- wurtzite gallium(III) nitride (P6₃mc), Si at the N position, neutral, 1 unpaired electron, 1e20 defects/cm³, 300 K, relaxation-time approximation: HSE06 (partly with r2SCAN force constants) + T-matrix and Boltzmann transport (remark: the same calculation in r2SCAN missed its lab check; leaves out scattering by the defect's spin or reorientation; the change in the bonds probably reaches beyond the atoms calculated; from a small supercell, whose images affect the defect strongly) phonon frequency (below which 50% of the heat is carried) 2.6 THz, phonon mean free path (below which 50% of the heat is carried) 140 nm
- zinc-blende GeSi, Co at the Si position, ordered model, neutral, 1 unpaired electron, 1e20 defects/cm³, 300 K, relaxation-time approximation: HSE06 (partly with r2SCAN force constants) + T-matrix and Boltzmann transport (remark: the same calculation in r2SCAN missed its lab check; leaves out scattering by the defect's spin or reorientation; rough, as its electronic state depends on the k-points; the real, disordered material conducts heat much less well) phonon frequency (below which 50% of the heat is carried) 1.5 THz, phonon mean free path (below which 50% of the heat is carried) 150 nm